DFT results

crystal & symmetry & system & method & remark & result & lab value \\
\hline
Zn₄Hg₃Se₃Te₄ & R3m & - & SevenNet-0 (machine-learned potential) & - & formation energy -0.39 eV/atom & - \\
neodymium(III) oxide (Nd₂O₃) & P3̄m1 & - & DFT (PBEsol) & - & crystallographic density D_x 7.714 g/cm3; cell length c 5.880 Å & density = 7.28 g/cm³ (hexagonal, theoretical density), a = 3.84, c = 6.01 Å (La2O3 type (D5_2), high-temperature form) \\
C3H6S & P21/c & - & HSE06+D3(BJ) & - & theoretical band gap E_g 3.06 eV & - \\
Rb2Al2As2O & C2/m & - & r2SCAN meta-GGA & - & strong-absorption edge at α = 10 × 10⁴ cm⁻¹ 3.240 eV; spectral reflectance at 589 nm 20.04 %; refractive index n (λ = 589 nm) 2.621; extinction coefficient at 589 nm 0.000; refractive index n (λ = 193 nm) 1.898; extinction coefficient at 193 nm 1.736 & - \\
La₂CuSn₆ & Amm2 & +3% biaxial strain parallel to (001) & r2SCAN meta-GGA & - & length of lattice vector a 4.687 Å; length of lattice vector b 4.630 Å; cell length c 23.44 Å; crystallographic density D_x 6.878 g/cm3; mean NN distance 2.868 Å; minimum first-shell coordination distance d_min of Cu 2.518 Å & - \\
C₂₄H₁₆ & P2₁ & - & HISS & doubtful & hole effective mass (harmonic mean over directions) 3.252 m0 & - \\
Ag₃In₂Sn₂ & I4mm & - & DFT-LDA & - & N(E) within ~0.2 eV of E_F 0.310 states/eV per atom & - \\
Cu₂ZnGeTe₄ & I4̄ & under 4.5 GPa & PET-OMAD-S (machine-learned potential) & - & mean atomic volume 24.9 Å³/atom & - \\